Computed values

Task: estimate the r²SCAN result for iron incorporated on the cobalt sublattice (Fe_{Co}) (site 1 of 2) in C14 Laves phase NbCo₂ (on 1 of 24 sublattice sites).
Answer: substitution energy 0.07 eV